At the r2SCAN+rVV10 shifted to the HSE06 gap level, C$_{12}$H$_{12}$Cl$_2$N$_2$O$_4$S (space group P$\bar{1}$) shows a direct absorption edge (α = 1 μm⁻¹) of 4.47 eV, a theoretical excess of the optical onset over the energy gap of 0.09 eV, a direct absorption edge (α = 10 μm⁻¹) of 4.51 eV, a direct contribution to the absorption coefficient at 589 nm of 0.00 per μm and an ideal PCE at 0.5 μm absorber thickness (direct transitions only) of 0.0 %.
According to r2SCAN+rVV10, C10H4Fe2O7S (space group P-1) has a mean atoms-in-molecules (AIM) charge on Fe of 0.85 e, a mean atoms-in-molecules (AIM) charge on H of 0.06 e, a mean atoms-in-molecules (AIM) charge on C of 0.66 e, a mean atoms-in-molecules (AIM) charge on O of -1.19 e and a mean atoms-in-molecules (AIM) charge on S of -0.26 e.
At the r2SCAN meta-GGA level, Ta$_3$NbMn$_2$ (space group P4/mmm) shows a DOS at E$_F$ with SOC of 0.48 per eV per atom and a binding energy per atom relative to free atoms (SOC included) of 5.94 eV per atom.
According to r2SCAN meta-GGA, RhPd$_2$Pt (space group P6$_3$/mmc) has an unscreened Drude plasma frequency ħω_p of 6.10 eV, a minimum unscreened plasma energy over polarizations of 3.83 eV, a quasi-static Q$_{LSPR}$ (−ε$_1$/ε$_2$) at 633 nm of 1.0, a solar absorptivity of the opaque material of 21 %, a daylight transmission at 10 nm thickness of 18 % and a width of the energy range where the principal components of Re ε differ in sign of 0.00 eV.